Calculated properties

Task: estimate the rev-vdW-DF2 result for a sheet of CuSnO2 in P4mm (4 layers) (remark: doubtful).
Answer: workfunction 5.44 eV